- ScIBr in P21/m, Se substituting for Br, 1 in 8: MS-PBEl (remark: doubtful: it includes the strain energy of another functional's geometry) substitution energy -0.86 eV
- orthorhombic CuGeO3 in Pmma, orthorhombic, Zn-on-Cu substitution (Zn_Cu), on 1 of 6 sublattice sites: N12 (remark: not the ground state; doubtful: it includes the strain energy of another functional's geometry) substitution energy -1.89 eV
- HfTi7C2N2 in Pmm2, F substituting for N (next to 2 Hf and 4 Ti), 1 in 6: DFT (r2SCAN) substitution energy 0.77 eV
- TaNi14Ga in P4/mmm, tetragonal, Fe-on-Ni substitution (Fe_Ni) (site 1 of 5), on 1 of 28 sublattice sites: PET-OMat-S (machine-learned potential) substitution energy -0.53 eV
- In3Ga3B2As8 in Pm, monoclinic, Mg-on-In substitution (Mg_In) (site 1 of 3), on 1 of 6 sublattice sites: DFT (LDA) (remark: doubtful: it includes the strain energy of another functional's geometry) substitution energy -0.38 eV
- Co2FeSi in Fm-3m, cubic, Ge-on-Si substitution (Ge_Si), on 1 of 8 sublattice sites: DFT-PBEsol substitution energy 0.86 eV
- Hg2SnSiAs4 in I-4, tetragonal, Tl-on-Hg substitution (Tl_Hg) (site 2 of 2), on 1 of 8 sublattice sites: hybrid DFT (HSE06) (remark: doubtful: it includes the strain energy of another functional's geometry) substitution energy 0.64 eV
- Si7C in I-42m, tetragonal, N-on-C substitution (N_C), on 1 of 8 sublattice sites: DFT-PBEsol substitution energy -0.42 eV